ZrTaSi2 [R-3m]
functional: SCAN
N(E) within ~0.2 eV of EF: 0.556 states/eV per atom
mean carrier speed at the Fermi energy: 4.492 10⁵ m/s

GaInNAs [R3m], under 1 GPa pressure
functional: optB88-vdW
N(E) within ~0.2 eV of EF: 0.239 states/eV per atom

TaS2, sheet, +1.2% in-plane biaxial strain
functional: DFT (PBEsol)
N(E) within ~0.2 eV of EF: 0.746 states/eV per atom
energy relative to the unstrained structure: 4.454 meV/atom
average in-plane stress (tensile positive): 1.885 N/m

AgCrTe2 [R3m]
functional: DFT (LDA)
N(E) within ~0.2 eV of EF: 0.210 states/eV per atom
mean carrier speed at the Fermi energy: 2.635 10⁵ m/s
electron spin polarization in an energy window around EF: 62.88 %
maximum spin magnetic moment on a single atom: 2.827 Bohr magnetons

BiVTe4 [P-6m2]
functional: DFT (LDA)
N(E) within ~0.2 eV of EF: 0.739 states/eV per atom
electron spin polarization in an energy window around EF: -20.40 %
maximum spin magnetic moment on a single atom: 0.565 Bohr magnetons

PtNi3 [Pmmm], +2.4% [010] uniaxial strain, lateral dimensions fixed
functional: DFT (PBEsol)
N(E) within ~0.2 eV of EF: 1.593 states/eV per atom
electron spin polarization in an energy window around EF: -72.95 %
maximum spin magnetic moment on a single atom: 0.741 Bohr magnetons
energy relative to the unstrained structure: 5.422 meV/atom
σ_uniaxial (tensile > 0): 6.849 GPa

CoPt2NiSi4 [Pm], (010) in-plane biaxial strain of -1%
functional: rev-vdW-DF2
remark: doubtful: the average over energy may be far from the value at the Fermi level itself, and can even change the other way
N(E) within ~0.2 eV of EF: 0.302 states/eV per atom

MnFeSb [P-62m]
functional: DFT (r2SCAN)
N(E) within ~0.2 eV of EF: 0.687 states/eV per atom
electron spin polarization in an energy window around EF: -33.03 %
maximum spin magnetic moment on a single atom: 3.704 Bohr magnetons